1. BaAu2P4 in Fddd, Sb substituting for P, 1 in 16: r²SCAN+rVV10 substitution energy 0.58 eV
2. monoclinic ordered Sn0.5Ge0.1875Si0.3125 in #6, As_Sn defect (site 2 of 8), 1 in every 16 substituted: DFT (r2SCAN) substitution energy 0.08 eV
3. rhombohedral Ta2V3Ni in #166, Mo_Ta defect, 1 in every 8 substituted: DFT (PBEsol) substitution energy 0.41 eV
4. tetragonal Ag2Bi2O2SSe in #99, Sb_Bi defect (site 2 of 2), 1 in every 8 substituted: r²SCAN+D3(BJ) substitution energy 0.35 eV
5. Al2AsSb in I-42d, Pb substituting for Al, 1 in 20: DFT (LDA) (remark: doubtful: it includes the strain energy of another functional's geometry) substitution energy 1.61 eV
6. orthorhombic Mg5Zn in #47, Al_Zn defect, 1 in every 12 substituted: PET-OMAD-S (machine-learned potential) substitution energy 0.30 eV
7. hexagonal BaAlBO3F2 in #190, As_O defect, 1 in every 18 substituted: PBEsol+D3 (remark: doubtful: it includes the strain energy of another functional's geometry) substitution energy 8.81 eV
8. HfSnS3Se in P-1, Cl substituting for S (site 1 of 3), 1 in 12: DFT (PBEsol) (remark: doubtful: it includes the strain energy of another functional's geometry) substitution energy -0.39 eV
9. trigonal TaSi2 in #151, W_Si defect, 1 in every 18 substituted: DFT (PBEsol) substitution energy 2.65 eV
10. monoclinic MgCd2Hg4Te7 in #8, Se_Te defect (next to 3 Cd and 1 Hg), 1 in every 21 substituted: r²SCAN+D3(BJ)-ATM+SOC (remark: doubtful: it includes the strain energy of another functional's geometry) substitution energy -0.28 eV
11. rhombohedral Sc2InSe in #166, Ga_In defect, 1 in every 7 substituted: DFT (PBEsol) substitution energy -0.02 eV
12. cubic BaF2 in #225, Cs_Ba defect, 1 in every 8 substituted: r²SCAN+D3(BJ) substitution energy 7.45 eV
13. tetragonal Ta2Pt9In in #123, Mo_Ta defect, 1 in every 4 substituted: DFT (r2SCAN) substitution energy 1.90 eV
14. CdZn3Te4 in P-4m2, Sb substituting for Te (next to 2 Cd and 2 Zn), 1 in 16: MACE-MPA-0 (machine-learned potential) substitution energy 1.15 eV
15. tetragonal CaRh2P2 in #139, Au_Rh defect, 1 in every 10 substituted: DFT (r2SCAN) substitution energy 1.96 eV
16. rhombohedral Ca3PtZn8 in #166, In_Zn defect (6-fold site), 1 in every 32 substituted: DFT (PBEsol) substitution energy 0.25 eV
17. cubic TiTaCr4 in #216, Hf_Ti defect, 1 in every 4 substituted: DFT (r2SCAN) substitution energy 0.15 eV
18. MnFe2Si in Fm-3m, Li substituting for Si, 1 in 8: SevenNet-l3i5 (machine-learned potential) substitution energy 2.19 eV
19. monoclinic TaCrGa in #12, Fe_Cr defect, 1 in every 12 substituted: r²SCAN+rVV10 (remark: doubtful) substitution energy -1.07 eV
20. orthorhombic Ba2Pt3CuGe4 in #21, Al_Pt defect (4-fold site), 1 in every 9 substituted: DFT (PBEsol) substitution energy 0.57 eV
21. tetragonal YSc2In3N6 in #123, La_Y defect, 1 in every 4 substituted: hybrid DFT (HSE06) substitution energy 2.35 eV
22. orthorhombic Fe7Co in #69, Au_Co defect, 1 in every 4 substituted: DFT (r2SCAN) (remark: doubtful: it relaxed to a cell whose proportions differ from the given one's by over 8%) substitution energy 0.50 eV
23. trigonal Y3AuZn2 in #164, Ag_Au defect, 1 in every 6 substituted: hybrid DFT (HSE06) substitution energy 1.12 eV
24. rhombohedral LuAlB2O6 in #148, Zn_Al defect, 1 in every 4 substituted: vdW-DF2 (remark: doubtful: it includes the strain energy of another functional's geometry) substitution energy 6.41 eV
25. ilmenite NiTiO3 in #148, Pb_Ni defect, 1 in every 8 substituted: DFT (LDA) (remark: not the ground state; doubtful: it includes the strain energy of another functional's geometry) substitution energy 0.82 eV
26. InNbO4 in P2/c, Ga substituting for Nb, 1 in 4: DFT (PBEsol) substitution energy 7.75 eV
27. monoclinic ordered Ge0.3125Si0.6875 in #8, B_Si defect (site 11 of 11), 1 in every 22 substituted: SevenNet-0 (machine-learned potential) substitution energy 0.69 eV
28. rhombohedral Ca4Ag3Ge in #166, Si_Ge defect, 1 in every 4 substituted: r²SCAN+SOC substitution energy 0.53 eV
29. AgAlGeO4 in I-4, Zn substituting for Al, 1 in 5: DFT (PBEsol) substitution energy 5.32 eV
30. orthorhombic ordered GaAs0.5Sb0.5 in #31, Sn_Ga defect (next to 1 As and 3 Sb), 1 in every 16 substituted: DFT (LDA) (remark: doubtful: it includes the strain energy of another functional's geometry) substitution energy 1.09 eV
31. monoclinic Ti4GaGe7 in #5, Si_Ge defect (site 1 of 5), 1 in every 28 substituted: SevenNet-l3i5 (machine-learned potential) substitution energy -0.06 eV
32. cubic Sc4Ir7Ge6 in #229, La_Sc defect, 1 in every 8 substituted: SevenNet-0 (machine-learned potential) substitution energy 0.28 eV